a learned potential, on a structure that the potential relaxed and DFT didn't run on Li10Cr5F24 (I4_1/a, #88) finished: V_MLIP (MLIP-relaxed geometry, not DFT-relaxed) = 10.28 Å3/atom, energy of formation ΔEf from a machine-learned interatomic potential at the geometry optimized with that potential rather than DFT = -3.037 eV/atom, ΔE_MLIP vs. competing phases (MLIP-relaxed, not DFT-relaxed) = 56 meV per atom
DFT-r2SCAN run on Ca2MgNi7B2 (R-3m, #166) finished: formation energy = -0.29 eV/atom